First-principles data

When the β-Ga$_2$O$_3$ ($\bar{3}$11) twin boundary is calculated with r2SCAN meta-GGA, the nearest-neighbor Ga-Ga distance is 2.93 Å, the shortest Ga-O distance is 1.82 Å and the nearest-neighbor O-O distance is 2.49 Å.